When the gas-phase reaction CrO2Cl2 → CrOCl2 + O is calculated with r²SCAN-D4//PBE0-D3(BJ) (remark: not checked against measurements), the bond dissociation energy at 298 K (as an enthalpy) is 455.2 kJ mol⁻¹.
We ran r²SCAN-D4//PBE0-D3(BJ) on the gas-phase reaction RhCp(C2H4)2 → Rh(C2H4)2 + Cp (remark: not checked against measurements) and found that its bond dissociation energy at 298 K (as an enthalpy) is 336.0 kJ mol⁻¹.
We ran ωB97M-V//PBE0-D3(BJ) on the gas-phase reaction Ge(NEtMe)2 → Ge(NEtMe) + NEtMe (remark: not checked against measurements) and found that its bond dissociation energy at 298 K (as an enthalpy) is 283.5 kJ mol⁻¹, its reaction Gibbs free energy at 298 K and 1 bar is 221 kJ mol⁻¹, its reaction Gibbs free energy at 500 K and 1 bar is 177 kJ mol⁻¹ and its reaction Gibbs free energy at 700 K and 1 bar is 134 kJ mol⁻¹.
We ran ωB97M-V//PBE0-D3(BJ) on the gas-phase reaction GeF4(CO) → GeF4 + CO (remark: not checked against measurements; a ligand is only loosely held) and found that its bond dissociation energy at 298 K (as an enthalpy) is 6.7 kJ mol⁻¹, its reaction Gibbs free energy at 298 K and 1 bar is -24 kJ mol⁻¹, its reaction Gibbs free energy at 500 K and 1 bar is -48 kJ mol⁻¹ and its reaction Gibbs free energy at 700 K and 1 bar is -72 kJ mol⁻¹.